When the cleavage of the Zr–O bond of the zirconium silicate cluster model ZrF3-OSi(OH)3 by OH⁻ in water (1 M etchant, +3 explicit H2O, hydrolytic cleavage) is calculated with PBE0-D3(BJ)/SMD//B3LYP-D4 (remark: this method missed its lab check; the change with temperature is unreliable; the metal has fewer neighbors than in many solids, so may react far more easily than its film; the metal may hold too few waters; ωB97M-V's barriers on metals are below measured ones; forms with a further bridge, which can be much lower, were left out), the log10 of the pseudo-first-order Eyring rate constant per bond in s⁻¹ at 80 °C and 1 mol/L etchant is 7.0. We ran DD-RSH-CAM on Si on P's site in InAl3P4 (P-43m) (an ordered alloy) (remark: this method missed its lab check) and found that its (+/0) donor level above the valence band is 0.31 eV, its (+/0) donor level below the conduction band is 2.24 eV, its (0/−) acceptor level above the valence band is 0.80 eV and its (0/−) acceptor level below the conduction band is 1.75 eV. When the Si-Si pair (SiB–SiB) in h-boron nitride (0 charge state, lattice parameters fixed at experimental values) is calculated with r2SCAN (remark: such values missed their lab check, which had only other elements), the initial-state B 1s core-level shift ΔE_B with respect to the perfect crystal for the atom at 2.2 Å from the defect centre is 0.23 eV, the initial-state B 1s core-level shift ΔE_B with respect to the perfect crystal for the atom at 2.9 Å from the defect centre is -0.97 eV, the initial-state B 1s core-level shift ΔE_B with respect to the perfect crystal for the atom at 3.1 Å from the defect centre is 1.11 eV, the initial-state B 1s core-level shift (CLS) in binding energy vs. pristine bulk, mean over 2 atoms 3.3 Å from the defect centre is 0.41 eV, the initial-state B 1s core-level shift ΔE_B with respect to the perfect crystal for the atom at 3.4 Å from the defect centre is -0.05 eV and the B 1s binding energy shift from the defect-free crystal in the initial-state approximation, for one atom 3.7 Å from the defect centre (lower value of 2 site types at this distance) is 0.39 eV. When the reaction SiH3N(CH3)2* → SiH2N(CH3)2* + H* on Si-terminated tetragonal MoSi2(112) precovered with 16.9 Si per nm² (1.24 nm² cell) is calculated with harmonic transition-state theory on RPBE//rev-vdW-DF2 (remark: the layer has a lower arrangement that the search missed; the surface itself rearranges; the layer rearranges into a lower form than its reference; may be too fast, as any rise to the separated fragments isn't counted), the log10 of the reactive sticking coefficient at 300 °C is -13.7. When one impact of a neutral 5 eV H atom on ML WSe2 (perpendicular impact 0.1 Å from the topmost W atom, incidence line passing top-layer Se atoms at 1.84 Å and 1.87 Å, substrate T = 0 K, depth referenced to the highest host atom, negative values above it) is calculated with r²SCAN molecular dynamics (remark: one trajectory, not a mean), the nearest-neighbor distance of the projectile at t = 0.3 fs is 3.15 Å, the nearest-neighbor distance of the projectile at t = 2.3 fs is 2.67 Å, the nearest-neighbor distance of the projectile at t = 4.3 fs is 2.25 Å, the nearest-neighbor distance of the projectile at t = 6.4 fs is 1.96 Å, the nearest-neighbor distance of the projectile at t = 8.6 fs is 1.71 Å and the nearest-neighbor distance of the projectile at t = 11.4 fs is 1.15 Å. We ran PBEsol on r²SCAN geometries on Na replacing Ta (NaTa) in TaN (tantalum nitride) (No. 187) (element-rich limits at μ_i = μ_i(pure element) or where a vacancy formation energy reaches zero, other compounds neglected) (remark: not checked against measurements; a structure wasn't relaxed in its final electronic state) and found that its Na impurity formation energy in the Ta-rich limit, referenced to bulk Na is 3.98 eV and its Na impurity formation energy in the N-rich limit, referenced to bulk Na is 1.32 eV. We ran HSE06 on C on S's site beside C on S's site in the same plane in free-standing monolayer 2H-WS2 (remark: not checked against measurements) and found that its association energy (isolated defects minus complex) for neutral pair from neutral constituents is 0.05 eV. When the band of the Hf-O stretch of O bonded to Hf and Ta (one mode per cell) at the reacting site after the step Ta-O-H* + HfCl4 → Ta-O-HfCl3* + HCl (earlier: TaCl5 binds at O-H and loses Cl as HCl, then H2O replaces the grafted group's Cl with OH, releasing HCl (four times)) on (101)-oriented alpha-cristobalite SiO2 with 4.9 Q3 Si-OH surface sites per nm² (1.6 nm² per periodic cell) is calculated with PBEsol (remark: such values missed their lab check in r2SCAN+rVV10; the product may have lower forms), the harmonic frequency is 616 cm⁻¹. When an O atom (bonded to 3 In and 1 Zn at 1.93 to 2.29 Å) in amorphous In-Zn oxide (In:Zn = 1:1) (defect-free, quenched sample 7) is calculated with r²SCAN with semicore states (remark: such values missed their lab check; a learned potential made the glass), the ¹⁷O quadrupole coupling C_Q (eQV_zz/h) is 2.22 MHz. We ran HSE06 ΔSCF on r²SCAN+rVV10 geometries on a surface Ti atom (bonded to 5 O, and to Cl of the adsorbate; 0.8 Å below the adsorbate-free surface's top heavy atom; one of 2 alike) beside reacted SiHCl3 (split into Cl2HSi (on O and Ti) and Cl (on Ti)) on TiO2(101) (anatase, clean surface) (adsorbate coverage of 0.86 per nm²) (remark: its lab check passed, but had no case like this; other products may be lower; less sure for a transition metal in a compound) and found that its Ti 2p3/2 CLS relative to the substrate component is -0.22 eV. We ran r2SCAN on the Ga-vacancy pair (GaAs–VAs) in GaAs (gallium arsenide) (spin magnetic moments of 1 and 0 μB in charge states 0 and -1, respectively, metastable in charge state -1) (remark: such values missed their lab check) and found that its E(q = 0, R_eq of q = -1) − E(q = 0, R_eq of q = 0) is 0.16 eV, its Huang-Rhys parameter for charge state 0, from the relaxed geometry of charge state -1 is 12, its effective phonon energy at charge 0, 0/-1 configuration coordinate is 12 meV, its E(q = -1, R_eq of q = 0) − E(q = -1, R_eq of q = -1) is 0.18 eV, its Huang-Rhys parameter for charge state -1, from the relaxed geometry of charge state 0 is 13 and its effective phonon energy at charge -1, 0/-1 configuration coordinate is 13 meV. We ran harmonic transition-state theory on RPBE//rev-vdW-DF2 on the reaction AlH3(N(CH3)3)* → AlH3* + N(CH3)3* on Al/Ir-terminated IrAl(110) precovered with 9.8 F per nm² (1.02 nm² cell) (remark: the surface itself rearranges; a bond is so stretched that an adsorbate may be little more than its pieces; the layer rearranges into a lower form than its reference; it may split as it lands; the layer has a lower arrangement that the search missed; counts from the reactant's rearranged layer; the search may have missed a lower arrangement of the layer; may include a further rebuilding of the surface; no saddle was found on the path; may be too fast, as any rise to the separated fragments isn't counted) and found that its log10 of the forward rate constant in s⁻¹ at 200 °C is 11.1, its log10 of the forward rate constant in s⁻¹ at 300 °C is 12.0 and its log10 of the forward rate constant in s⁻¹ at 400 °C is 12.6. We ran rev-vdW-DF2 on hydrogen adatom on PF3-precovered ruthenium (0001) (2.9 × 10¹⁴ PF3 per cm²) (slab cell with a surface area of 1.02 nm²) and found that its Bader net charge Q_ads is -0.25 e, its adsorption-induced work function change is -0.01 eV and its largest harmonic frequency of the adsorbed species is 1106 cm⁻¹. When P on Ga's site in GaAlSb2 (P-4m2) (an ordered alloy) is calculated with DD-RSH-CAM, the zero-phonon transition energy for hole capture by the q = 0 defect is 0.58 eV, the d_FC (hole capture, initial charge state 0) is 0.09 eV, the E_em (radiative h⁺ capture, initial charge 0) is 0.49 eV and the photoluminescence linewidth at 300 K for recombination of a valence-band hole with the defect in charge state 0 is 0.16 eV. We ran transition-state theory on r²SCAN+rVV10 on the etch step *Ru + *Cl → RuCl(g) (the Ru is an adatom, and takes Cl from the terrace) on RuAl(110), terrace coverage 1.0 Cl/nm² (1.00 nm² slab cell) (remark: not checked against measurements; r2SCAN+rVV10's magnetism here may be an artefact; the products lie above the transition state) and found that its log10 k for crossing the barrier at 25 °C (k in s⁻¹) is 7.7, its log10 k for crossing the barrier at 250 °C (k in s⁻¹) is 10.0 and its log10 k for crossing the barrier at 600 °C (k in s⁻¹) is 11.2. We ran HSE06 ΔSCF on r²SCAN+rVV10 geometries on a Si atom (bonded to 4 F, and to O of the surface) of intact adsorbed SiF4 on fluorinated (001) surface of monoclinic HfO2 with a bridging F coverage of 7.6 nm⁻² (adsorbate coverage of 0.95 per nm²) (remark: its lab check passed, but had no case like this; one of several forms of this termination; the surface is metastable, as it has a lower form; at best metastable, as a reacted form is lower) and found that its Si 2p3/2 binding energy (referenced to the vacuum level of the adsorbate-free surface, calibrated to one measured line) is 109.93 eV. When the band of the Si-Cl stretch of Cl bonded to Si (mixed with the motion of the slab's own bonds; one mode per cell) at the reacting site after the step BCl3(g) → BCl2* + Cl* (at two bonded surface atoms (bare Si and bare Si)) on otherwise hydrogen-covered silicon (110) face (1.3 nm² per periodic cell) is calculated with PBEsol (remark: not checked against measurements; the product may have lower forms), the infrared intensity per cell for polarization perpendicular to the surface is 6.9 km/mol. When a Zn atom (bonded to 4 O; 2.31 Å from the defect) at interstitial H (charge +1; as a hydroxyl; nearest metals Zn at 2.3 Å, Zn at 2.5 Å, Zn at 2.8 Å, Ga at 3.1 Å and Zn at 3.1 Å) in amorphous InGaZnO_x (In/Ga/Zn molar ratio 3/1/2) is calculated with LAK on r²SCAN geometries (remark: such values missed their lab check; a learned potential made the glass), the nuclear quadrupole coupling constant C_Q of ⁶⁷Zn is 43.9 MHz. When a heterobilayer of antiparallel GaSe-type InS stacked on ZrSe2 in the AbC AccA configuration (stacking sequence read from the bottom up, capital letters denote anions, lattice-matched by strain) is calculated with optB86b-vdW (remark: not checked against measurements), the valence band maximum with respect to the top-surface vacuum level is -5.859 eV and the CB edge position vs. top vacuum level is -5.304 eV. When the Li-P pair (LiGa–PN) in GaN (gallium nitride) (charge -1, spin 1/2, about C3v symmetry, nucleus: Ga with 4 N at 1.94 to 1.95 Å, 4.72 Å from the atom with the most spin, mean of 6 alike) is calculated with DD-PBE0 on HSE06 geometries (remark: the isotropic part lacks core polarization), the Fermi contact term for ⁶⁹Ga is -4.05 MHz and the Ga-69 dipolar hyperfine constant A_dip (A∥ = A_iso + 2A_dip) is 0.67 MHz. When the band of the C-C stretch of C bonded to two C and two Mo (mixed with the bend of CH bonded to two C and two Mo; C-C stretch of CH bonded to two C and Mo; one mode per cell) at the reacting site after the step C5H5* → C5H4* + H* (earlier: Cp is adsorbed alone) on bare Mo(110) (1.1 nm² cell) is calculated with r²SCAN+rVV10 (remark: not checked against measurements; the product may have lower forms), the infrared intensity per cell for polarization perpendicular to the surface is 0.0 km/mol. When Si–Si bond scission by HF2⁻ in water for the silicon model cluster SiH(SiH3)2–SiH3 (1 extra explicit H2O, 1 M etchant, associative mechanism) is calculated with LC-ωPBE-D3(BJ)/SMD//B3LYP-D4 (remark: this method missed its lab check; the change with temperature is unreliable; rough, as its top isn't a saddle; with so few waters the barrier may be far off), the log10 of the pseudo-first-order Eyring rate constant per bond in s⁻¹ at 80 °C and 1 mol/L etchant is -9.1. When an ordered monolayer of the alcohol C8H18O (R-OH → RO* + ½ H2, R = octyl) on pristine (111) facet of Ag is calculated with r²SCAN+rVV10 on rev-vdW-DF2 geometries (remark: not checked against measurements; a small difference, which magnifies errors), the incremental reaction energy per added molecule (3.97 → 4.63 nm⁻², negative if exothermic) is -0.8 eV and the incremental reaction energy per added molecule (4.63 → 5.56 nm⁻², negative if exothermic) is -0.4 eV. When the reaction Co(CO)4* → Co(CO)3* + CO* on Al/Co-terminated CoAl(110) precovered with 4.4 CO per nm² (0.91 nm² cell) is calculated with harmonic transition-state theory on RPBE//rev-vdW-DF2 (remark: an adsorbed state may be short-lived; it may split as it lands; no saddle, as the path falls straight to the products; may be too fast, as any rise to the separated fragments isn't counted), the log10 of the forward rate constant in s⁻¹ at 200 °C is 11.9, the log10 of the forward rate constant in s⁻¹ at 300 °C is 12.1 and the log10 of the forward rate constant in s⁻¹ at 400 °C is 12.3. We ran ωB97M-V//ωB97X-D3(BJ) on the reactant complex of the gas-phase oxidative addition MoHCp(CO)2 + SiH2Cl2 → MoH2(SiHCl2)Cp(CO)2 (singlet) (remark: not checked against measurements) and found that its enthalpy relative to the separated reactants at 298 K is -75.7 kJ mol⁻¹. When diffusion of the pair of substitutional Si and a vacancy on Al sites along the Σ5 (310)[001] symmetric tilt grain boundary in L12 Al3Sc is calculated with PBEsol (remark: not checked against measurements), the migration energy barrier in the [001] direction is 1.53 eV, the migration energy barrier in the [1-30] direction is 2.06 eV, the lowest-direction migration energy relative to bulk is 0.47 eV and the migration barrier in the easiest direction minus the bulk's, plus the segregation energy is -1.05 eV. We ran CCSD(T)//ωB97X-D3(BJ) on the gas-phase ion-pair formation e⁻ + Ta(NtBu)Cl → TaCl⁻ + NtBu⁺ (rearranged) + e⁻ (remark: not checked against measurements; includes a large, rough spin-orbit shift) and found that its thermochemical threshold at 0 K is 11.05 eV. When interstitial Mo in amorphous Ge2As3Se5 (charge +1, Fermi level at the gap centre, ⟨lowest-energy site⟩ averaged over the simulation cells) is calculated with HSE06 on r²SCAN geometries (remark: not checked against measurements; a learned potential made the glass; the guest binds to a flaw of the glass in some cells), the solution energy referenced to the isolated Mo atom is -4.56 eV. When Ru65Ta35 (amorphous) (melt-and-quench structure, atoms held fixed) is calculated with PBEsol + Kubo-Greenwood (remark: the same calculation in r2SCAN missed its lab check on glasses; a learned potential made the glass), the ρ_res is 132 μΩ·cm. We ran HSE06+rVV10 on r²SCAN+rVV10 geometries on one Nb atom on free-standing monolayer 1H-MoS2 with O in place of both S atoms of one column (remark: the same calculation in r2SCAN+rVV10 missed its lab check; a lower state that displaces an atom of the sheet isn't counted) and found that its E_sheet + E_free atom − E_sheet+atom at the most stable site is 3.48 eV and its energy at the most stable site relative to an adatom on the pristine sheet is -0.79 eV. When an O atom (of a hydroxyl; neighbours In at 2.16 Å (which has 5 O), In at 2.36 Å (6 O); H at 0.976 Å; 0.98 Å from the defect) at interstitial H (charge +1; as a hydroxyl; nearest metals In at 2.6 Å, In at 2.6 Å, In at 3.0 Å, In at 3.4 Å and In at 3.4 Å) in a-InGaO (In:Ga = 1:1) (1 eV broadening applied, energy calibrant: measured ZnO peak) is calculated with r²SCAN with half a core hole (remark: such values missed their lab check; a learned potential made the glass), the O K-edge absorption onset at a cross section of 0.25 Mb is 533.24 eV, the E_centroid (O K-edge XAS, 528–548 eV) is 539.33 eV, the O K-edge XANES peak energy (peak 1 of 2) is 536.7 eV and the absorption peak position E_peak at the O K edge (peak 2 of 2) is 538.8 eV. When fluorine substituting for oxygen in amorphous indium gallium oxide with In:Ga = 1:5 (at an O site with original Ga–O bond lengths of 1.84, 1.84 and 1.92 Å) is calculated with r2SCAN (remark: a learned potential made the glass; not checked against measurements; one site in one model; it settled at another place or with other bonds; includes a lasting rearrangement of the glass), the Fermi level, counted upwards from the conduction band minimum, at which the ion takes two electrons and parts into a neutral O vacancy and a distant ion (charge +1) is 0.55 eV.